Nb5Cr4Fe [P4/mmm], (110) surface, 6.5 Å film / r²SCAN+rVV10 / net magnetization: 0.79 μ_B/atom
CrV2MoN4 [P3m1] / DFT-PBEsol / volume: 8.6 Å^3/atom
Ni5Pd2CoFe [Cm] / hybrid DFT (HSE06) / electronic density of states near the Fermi level (within about 0.4 eV): 0.372 states/eV per atom / spin polarization near the Fermi level: -40.76 % / highest spin magnetic moment among all atomic sites: 3.554 μB / mixing energy relative to Co2Pd2Ni5 and Fe2Pd2Ni5 in the C2/m structure: -12.16 meV atom⁻¹
RhIn2 [Fm-3m], (111) surface, 14.5 Å film / HISS (remark: doubtful) / electronic density of states near the Fermi level (within about 0.2 eV): 0.474 states/eV per atom